r2SCAN gives a neutral O-site vacancy (v_O) in Y2AlVO6 (P21/c) (O-rich) a formation energy E_f of 6.15 eV. r²SCAN+rVV10 gives a neutral Ag-site vacancy (V_Ag) in Ag2GeSeS2 (Imm2) (Ag-rich) a formation energy E_f of 0.33 eV. r2SCAN gives a neutral N-site vacancy (V_N) in Mg4TiN4 (Cmcm) (N-rich) a formation energy E_f of 4.12 eV. r²SCAN+rVV10 gives a neutral Cu-site vacancy (V_Cu) in Cu3TaTe2Se2 (Cmm2) (Cu-rich) a formation energy E_f of 0.86 eV. r2SCAN gives a neutral C-site vacancy (V_C) in Hf3TaC4 (R-3m) (C-rich) a formation energy E_f of 1.08 eV. r2SCAN gives a neutral O-site vacancy (V_O) in Bi3SbO7 (P-1) (O-rich) a formation energy E_f of 2.97 eV. r2SCAN predicts that a neutral N vacancy in Hf5Al3N (P63/mcm) (N-rich) has a formation energy E_f of 3.59 eV. r²SCANh gives a neutral Se-site vacancy (V_Se) in Ba2Cu2HfSe5 (C2/m) (Se-rich) a formation energy E_f of 3.36 eV. r²SCAN+rVV10 gives a neutral La-site vacancy (V_La) in La3AgSnSe7 (P63) (La-rich) a formation energy E_f of 8.80 eV. r2SCAN gives a neutral O vacancy in M-type GdTaO4 (C2/c) (O-rich) a formation energy E_f of 6.35 eV. r²SCAN+rVV10 predicts that a neutral In-site vacancy (V_In) in InAsSe (Pnma) (In-rich) has a formation energy E_f of 2.58 eV. r2SCAN gives a neutral Hg-site vacancy (V_Hg) in MgHgSe2 (Pmn21) (Hg-rich) a formation energy E_f of 2.21 eV.